Calculated properties

transition-state theory on rev-vdW-DF2//r²SCAN+rVV10 run on clean Ru(0001) surface, RuO4 adsorbed on a full inhibitor layer of butyltrihydroxysilane (bound by Si(nBu)(OH)3 → SiC4H11O3* + ½ H2; 5.1 per nm²), less one molecule per cell,, 1.57 nm² cell (remark: not checked against measurements; the adsorbed precursor is ionized, so this holds only at about one per cell; the reference layer relaxed to a lower form; with estimated vibrations) finished: Arrhenius activation energy of molecular desorption (250 °C) = 0.90 eV, log10 of the rate constant of molecular desorption in s⁻¹ (150 °C) = 4.7, log10 of the rate constant of molecular desorption in s⁻¹ (250 °C) = 6.8, log10 of the rate constant of molecular desorption in s⁻¹ (350 °C) = 8.1
transition-state theory on HSE06-D3(BJ)//r²SCAN+rVV10 run on amorphous HfO2 with 6.7 OH/nm², reaction Hf(NMe2)4 → HfC8H24N4(H)* (in which the surface's O-H bond parts, with what it took from the surface in brackets; Hf(NMe2)4 = tetrakis(dimethylamido)hafnium) at a full inhibitor layer of 1-hexyne (bound by BuCCH + OH* → C6H9* + H2O; 5.0 per nm²), less one molecule per cell,, 1.19 nm² cell, gas at 10 Pa (remark: not checked against measurements; from a constrained structure, not a true saddle; one patch of a glass that a learned potential made; the product can fall back, so it assumes a further step that takes 1 s; the top may be a constrained point on the way into the layer; with estimated vibrations) finished: log10 of the net rate per site in s⁻¹, ignoring competing reactions (150 °C) = -14.0, log10 of the net rate per site in s⁻¹, ignoring competing reactions (250 °C) = -15.3, log10 of the net rate per site in s⁻¹, ignoring competing reactions (350 °C) = -16.2
optB88-vdW//r²SCAN+rVV10 run on amorphous SiO2 with 4.1 OH/nm², reaction O-H* + Ru(tmm)(CO)3 → O-Ru(CO)3(tmm·H)* (Ru(tmm)(CO)3 = tricarbonyl(trimethylenemethane)ruthenium) at a full inhibitor layer of phenol (bound by phenol + OH* → C6H5O* + H2O; 4.1 per nm²), less one molecule per cell,, 1.45 nm² cell (remark: not checked against measurements; from a constrained structure, not a true saddle; one patch of a glass that a learned potential made; the slab has a lower form) finished: transition-state energy (relative to the separated reactants) = 1.07 eV, activation barrier (from the adsorbed state) = 1.88 eV, shift of the transition-state energy by the inhibitor (inhibited less uninhibited surface, each at its best site) = 1.17 eV
rev-vdW-DF2//r²SCAN+rVV10 run on disordered RuO2 layer on Ru(0001), with 3.8 OH per nm² (a model of ruthenium's native oxide), reaction hexyne → C6H10* (in which its C bonds to the surface's O; hexyne = 3-hexyne), 1.57 nm² cell (remark: r2SCAN+rVV10 missed its lab check on barriers; its electronic state is in doubt; one patch of a glass that a learned potential made) finished: activation barrier (from the adsorbed state) = 0.80 eV, transition-state energy (relative to the separated reactants) = -0.21 eV
ωB97M-V//r²SCAN+rVV10 run on amorphous MoO3 with 4.1 OH per nm² (a model of molybdenum's native oxide), reaction O-H* + HfCl4 → O-HfCl3* + HCl at a full inhibitor layer of ethanol (bound by EtOH + OH* → C2H5O* + H2O; 3.4 per nm²), 1.46 nm² cell (remark: not checked against measurements; from a constrained structure, not a true saddle; one patch of a glass that a learned potential made) finished: transition-state energy (relative to the separated reactants) = -0.45 eV, shift of the transition-state energy by the inhibitor (inhibited less uninhibited surface, each at its best site) = -0.01 eV
r²SCAN+rVV10 run on amorphous Si3N4 surface with 4.3 NH2 nm⁻² and 4.3 NH nm⁻², reaction N-H* + Si(NCO)4 → N-Si(NCO)3* + HNCO, 1.16 nm² cell (remark: its edge-sharing tetrahedra may be unusually reactive; one patch of a glass that a learned potential made; the slab has a lower form) finished: length of the new Si-N bond in the product = 1.66 Å
transition-state theory on optB88-vdW//r²SCAN+rVV10 run on clean W(110) surface, reaction C8H18O3P* + H2O → OctPO3H2 + OH* at a full inhibitor layer of octylphosphonic acid (bound by OctPO3H2 → PC8H18O3* + ½ H2; 5.4 per nm²), 1.48 nm² cell, gas at 10 Pa (remark: r2SCAN+rVV10 missed its lab check on layers' densities and losses; the loss may only thin the layer; with estimated vibrations) finished: log10 of the net rate per site in s⁻¹, ignoring competing reactions (150 °C) = -19.0, log10 of the net rate per site in s⁻¹, ignoring competing reactions (250 °C) = -13.1, log10 of the net rate per site in s⁻¹, ignoring competing reactions (350 °C) = -9.1, log10 of the net rate per site in s⁻¹, ignoring competing reactions (450 °C) = -6.3
transition-state theory on rev-vdW-DF2//r²SCAN+rVV10 run on bare Rh(111), MoO2Cl2 adsorbed on a full inhibitor layer of (dimethylamino)trimethylsilane (bound by SiMe3(NMe2) → SiC5H14N* + ½ H2; 2.0 per nm²), 0.99 nm² cell, gas at 10 Pa (remark: not checked against measurements; its electronic state is in doubt; r2SCAN+rVV10's magnetism here may be an artefact; with estimated vibrations) finished: log10 of the equilibrium fractional coverage by the intact molecule, ignoring reactions (400 °C) = -1.4
optB88-vdW//r²SCAN+rVV10 run on TiN(111), with a full layer of O in the places of the next N, and H on one O in three, reaction Mo(C6H6)2 → Mo(C6H6)* + C6H6, 0.93 nm² cell (remark: not checked against measurements; a structure isn't fully relaxed) finished: reaction energy (from the separated reactants to the adsorbed products) = -0.62 eV, reaction energy (from the separated reactants to the separated products) = -0.03 eV, desorption energy of the gaseous product = 0.59 eV
transition-state theory on optB88-vdW//r²SCAN+rVV10 run on clean Cu(111) surface, reaction [C6H6N]* + Hf(OiPr)4 → OiPr* + [C6H6N]Hf(OiPr)3 (Hf(OiPr)4 = tetraisopropoxohafnium) at a full inhibitor layer of aniline (bound by aniline → C6H6N* + ½ H2; 5.4 per nm²), 1.48 nm² cell, gas at 10 Pa (remark: not checked against measurements; a surface atom is drawn up, over an unknown barrier; an inhibitor lifts off the surface, over an unknown barrier; an unconfirmed saddle; with estimated vibrations) finished: log10 of the rate constant of the reaction from the adsorbed state in s⁻¹ (250 °C) = -1.3
transition-state theory on optB88-vdW//r²SCAN+rVV10 (no better than guessing on published processes) run on bare Cu(111) versus amorphous InGaZnO4 with 6.9 OH per nm², initial uptake of tetrakis(tert-butoxo)hafnium with no inhibitor, precursor at 10 Pa (remark: r2SCAN+rVV10 missed its lab check on sticking probabilities; first steps on ideal surfaces, not a film's selectivity; one patch of a glass that a learned potential made; the limits are for a further step that takes 1 s or no time; the slab has a lower form; this approach missed its lab check on selectivity; uptake on InGaZnO4 may be too high) finished: lower limit of log10 of the uptake rate on Cu(111) over that on InGaZnO4 (250 °C) = -4.0, lower limit of log10 of the uptake rate on Cu(111) over that on InGaZnO4 (350 °C) = -6.5, upper limit of log10 of the uptake rate on Cu(111) over that on InGaZnO4 (250 °C) = -1.0, upper limit of log10 of the uptake rate on Cu(111) over that on InGaZnO4 (350 °C) = -2.1
transition-state theory on rev-vdW-DF2//r²SCAN+rVV10 run on (0001) surface of wurtzite CoO bearing 5.7 bridging OH groups per square nanometre, representing cobalt native oxide, MoO2Cl2 adsorbed on a full inhibitor layer of 3-hexyne (bound by hexyne + H* → C6H11*; 2.8 per nm²), less one molecule per cell,, 1.40 nm² cell (remark: not checked against measurements; this method nearly closes the oxide's gap; with estimated vibrations) finished: Arrhenius activation energy of molecular desorption (400 °C) = 1.90 eV, log10 of the rate constant of molecular desorption in s⁻¹ (250 °C) = -0.6, log10 of the rate constant of molecular desorption in s⁻¹ (400 °C) = 3.5, log10 of the rate constant of molecular desorption in s⁻¹ (550 °C) = 6.1
transition-state theory on r²SCAN+rVV10 run on OH/H-terminated Si(100)-(2×1) (one of each per dimer, all OH on the same side of the dimer row), tricarbonyl(trimethylenemethane)ruthenium adsorbed on a full inhibitor layer of (dimethylamino)trimethylsilane (bound by SiMe3(NMe2) + H* → SiC3H9* + C2H7N; 3.4 per nm²), 1.18 nm² cell, gas at 10 Pa (remark: not checked against measurements; with estimated vibrations) finished: log10 of the equilibrium fractional coverage by the intact molecule, ignoring reactions (250 °C) = -10.7
transition-state theory on optB88-vdW//r²SCAN+rVV10 run on amorphous Al2O3 with 7.2 OH/nm², diethylzinc adsorbed on a full inhibitor layer of (dimethylamino)trimethylsilane (bound by SiMe3(NMe2) + H* → SiC3H9* + C2H7N; 2.7 per nm²), 1.11 nm² cell (remark: not checked against measurements; one patch of a glass that a learned potential made; the slab has a lower form; with estimated vibrations) finished: Arrhenius activation energy of molecular desorption (250 °C) = 0.77 eV, log10 of the rate constant of molecular desorption in s⁻¹ (150 °C) = 7.8, log10 of the rate constant of molecular desorption in s⁻¹ (250 °C) = 9.6, log10 of the rate constant of molecular desorption in s⁻¹ (350 °C) = 10.7
optB88-vdW//r²SCAN+rVV10 run on clean Mo(110) surface, reaction [O]* + MoF6 → F* + [O]MoF5* at a full inhibitor layer of acetic acid (bound by AcOH → C2H3O* + O* + ½ H2; 3.9 per nm²), 1.54 nm² cell (remark: not checked against measurements; other bonds change too; what leaves is a radical) finished: reaction energy (from the separated reactants to the separated products) = 3.74 eV
transition-state theory on optB88-vdW//r²SCAN+rVV10 run on hydroxylated wurtzite ZnO(0001), with 5.6 bridging OH per nm², tetrakis(dimethylamido)hafnium adsorbed on a full inhibitor layer of (dimethylamino)trimethylsilane (bound by SiMe3(NMe2) + H* → SiC3H9* + C2H7N; 2.8 per nm²), less one molecule per cell,, 1.44 nm² cell (remark: not checked against measurements; the polar slab has an unscreened field; with estimated vibrations) finished: Arrhenius activation energy of molecular desorption (250 °C) = 1.75 eV, log10 of the rate constant of molecular desorption in s⁻¹ (150 °C) = 3.7, log10 of the rate constant of molecular desorption in s⁻¹ (250 °C) = 7.7, log10 of the rate constant of molecular desorption in s⁻¹ (350 °C) = 10.4